With PBE0-D3(BJ)//ωB97X-D3(BJ), we obtain for the gas-phase dissociative electron attachment e⁻ + Ni(MeCp)(OH) → Ni(OH) + MeCp⁻ (remark: not checked against measurements) a 0 K thermochemical limit for the reaction of 1.87 eV.
Calculations on the gas-phase dissociative ionization e⁻ + BHMe → BH + CH3⁺ + 2 e⁻ with B2GP-PLYP-D3(BJ)//ωB97X-D3(BJ) (remark: not checked against measurements) yield a 0 K thermochemical limit for the reaction of 13.42 eV.